Computed values

HfSSe, neutral antisite Se on the Hf sublattice (Se_Hf) (next to 2 S and 4 Se) in a sheet, 36-atom cell, from the pure elements by r2SCAN => formation enthalpy 5.98 eV
TaRu2RhAl2 (P4mm), neutral Ru vacancy (site 4 of 4), 48-atom cell by r2SCAN+SOC => N(E) within ~0.4 eV of EF 0.494 states/eV per atom